Simulation summary

crystal  symmetry  case  method  remark  E$_f$ [eV]
sodium cuprate(III) (NaCuO$_2$)  Cmcm  neutral Na$_{\mathrm{i}}$, 32-atom cell, from the pure elements  SevenNet-0 (machine-learned potential)  -  -1.58
HfZr3CN3  Amm2  neutral N interstitial, 32-atom cell, from the pure elements  GGA-PBE  doubtful: it includes the strain energy of another functional's geometry  3.02
ZrTaC$_2$  R-3m  neutral V$_{\mathrm{Ta}}$, 28-atom cell, from the pure elements  GGA-PBE  -  6.32
elemental tin (Sn)  P6$_3$/mmc  neutral Sn$_{\mathrm{i}}$, 32-atom cell, from the pure elements  PET-MAD-S 1.6 (machine-learned potential)  -  1.99
InGaO$_3$ II  -  neutral V$_{\mathrm{Ga}}$, 30-atom cell, from the pure elements  PBE+D3(BJ)  doubtful: it includes the strain energy of another functional's geometry  9.42
SrSnP  P4/nmm  neutral V$_{\mathrm{P}}$, 24-atom cell, from the pure elements  GGA-PBEsol  -  1.07
Sn$_3$PtSe$_8$  P-3m1  neutral V$_{\mathrm{Se}}$ (site 3 of 4), 36-atom cell, from the pure elements  rVV10  -  1.90
Si3GeSn2  P3m1  neutral Sn-on-Ge antisite, 24-atom cell, from the pure elements  MACE-MPA-0 (machine-learned potential)  -  0.44
Hg$_2$ZnSTe$_2$  Imm2  neutral V$_{\mathrm{Zn}}$, 30-atom cell, from the pure elements  PET-OMat-S (machine-learned potential)  -  1.79
ZrTa$_3$C$_4$  Pm-3m  neutral V$_{\mathrm{C}}$ (next to 6 Ta), 32-atom cell, from the pure elements  AM05  doubtful: it includes the strain energy of another functional's geometry  0.13
Ta$_3$Mn$_3$Sb$_2$  Pmm2  neutral Ta$_{\mathrm{Sb}}$ (site 1 of 2), 32-atom cell, from the pure elements  r²SCAN  doubtful: it includes the strain energy of another functional's geometry  0.15
Ti$_2$AlN  Cmcm  neutral V$_{\mathrm{Ti}}$, under -0.5% of biaxial strain in the (10-10) plane (on the ordered crystal's own axes), 32-atom cell, from the pure elements  r2SCAN+rVV10  doubtful: it includes the strain energy of another functional's geometry  3.76
WMoS$_2$Te$_2$  P3m1  neutral W$_{\mathrm{Mo}}$, 24-atom cell, from the pure elements  PBE+D3(BJ)  -  0.39
MoSeTe  P-3m1  neutral F$_{\mathrm{i}}$, 24-atom cell, from the pure elements  rev-vdW-DF2  -  -0.73
RbAu$_4$In$_6$  P-6m2  neutral V$_{\mathrm{In}}$ (11-fold site), 33-atom cell, from the pure elements  optB88-vdW  doubtful: it includes the strain energy of another functional's geometry  0.82
orthorhombic perovskite barium lead oxide  -  neutral V$_{\mathrm{O}}$ (5-fold site), 30-atom cell, from the pure elements  GGA-PBEsol  -  1.77